First-principles data

- wurtzite gallium nitride: PET-MAD-S 1.6 (machine-learned potential) incompressibility 189 GPa [expt.: bulk modulus 210 GPa (hexagonal, Voigt average of measured single-crystal stiffnesses)]
- Pd₂AuSn in Fm3̄m: PET-MAD-S 1.6 (machine-learned potential) incompressibility 125 GPa